Task: estimate the PBEsol result for Ni<sub>5</sub>Cu<sub>7</sub> in No. 156 (at 1.5 GPa).
Answer: average volume per atom 10.8 Å^3/atom